adsorbed W monomer on Cu(111) stretched biaxially by 1.5%
functional: transition-state theory on PBEsol with r2SCAN+rVV10's prefactor
remark: not checked against measurements; only a scale, as the barrier is under 3 kT
site-to-site jump frequency per path along the easiest direction at 25 °C: 9.4e+11 s⁻¹
site-to-site jump frequency per path along the easiest direction at 100 °C: 1e+12 s⁻¹
site-to-site jump frequency per path along the easiest direction at 250 °C: 1.1e+12 s⁻¹
site-to-site jump frequency per path along the easiest direction at 400 °C: 1.2e+12 s⁻¹